First-principles data

a CsScF4(100) slab in I-4m2, no. 119 (thickness t = 12.2 Å) was studied in optB88-vdW (remark: doubtful: it includes the strain energy of another functional's geometry), where its surface formation energy equals 0.11 J/m².